## amorphous oxide of In and Zn in the atomic ratio 2:1, In atom (bonded to 5 O at 2.11 to 2.19 Å), quenched sample no. 8, free of defects
r²SCAN with semicore states results
remark: such values missed their lab check, which had only other elements; a learned potential made the glass; the sign means little, as η is near 1
quadrupole coupling constant C_Q of ¹¹⁵In: 77 MHz

## amorphous oxide of In and Zn in the atomic ratio 5:1, In atom (bonded to 5 O; 2.00 Å from the defect) at an O vacancy (charge 0; the missing O was bonded to 3 In; nearest metals In at 1.6 Å, In at 1.7 Å, In at 2.0 Å and In at 3.8 Å)
LAK on r²SCAN geometries results
remark: such values missed their lab check, which had only other elements; a learned potential made the glass
quadrupole coupling constant C_Q of ¹¹⁵In: -112 MHz